Calculated properties

According to r2SCAN, a (110)-oriented surface of Pd4RhFe4 (space group #139) (slab thickness = 11.2 Å) has a surface energy of 2.1 J m⁻².

At the r2SCAN level, a Pb substitutional on Ge in Sc2GeTe4 (space group #12) (substitution level 1/5) shows a lattice constant a of 15.76 angstrom, a b of 4.182 angstrom, a c-axis lattice parameter of 7.260 angstrom, an average of the 6 shortest interatomic distances from the doping site of 3.159 angstrom and a relative change in mean atomic volume of 2.418 %.

At the r2SCAN+SOC level, a neutral Ba vacancy in SnPd2BaSb (space group #129) (supercell size: 30 atoms, reference: pure elements) (remark: doubtful: it includes the strain energy of another functional's geometry) shows a defect formation energy of 4.0 eV.

At the LDA level, an isolated sheet of BiSc2SbTe6 (space group #6) (2 monolayers) (remark: doubtful) shows an ionisation energy of 6.0 eV.

According to HSE06, Ca2K2AsP (space group #99) has a KCaAs–KCaP mixing energy (P4/nmm endmembers as reference) of 1.637 meV/atom.

According to PBEsol, SnPbSSe (space group #8) (remark: doubtful) has an electron effective mass of 0.19 m0.

According to HSE06, Cu2ZnAlSe4 (space group I-42m) has a DOS within ~0.4 eV of EF of 0.411 states/eV per atom.

According to SOGGA, the (010) surface of Pd5Zn6 (space group C2/m) (12.8 Å film) (remark: doubtful: it includes the strain energy of another functional's geometry) has a surface energy of 1.4 J m⁻².

According to HSE06, a neutral Cu vacancy in Al3Cu2Ba (space group #63) (supercell size: 24 atoms, reference: pure elements) (remark: doubtful: it includes the strain energy of another functional's geometry) has a defect formation energy of 1.6 eV.

At the r2SCAN level, CaInF6 (space group Fm-3m) shows a DOS within ~0.2 eV of EF of 1.757 states/eV per atom.

According to SG4, Zn7Ta (space group #225) has a DOS within ~0.4 eV of EF of 0.333 states/eV per atom.

According to r2SCAN, a neutral Au vacancy (next to 8 Au and 4 Zn) in Au5Ag4Zn4 (space group P-1) (26-atom cell) has an average outward movement of the atoms coordinating the defect site of -0.082 angstrom and a maximum host-atom displacement of 0.189 angstrom.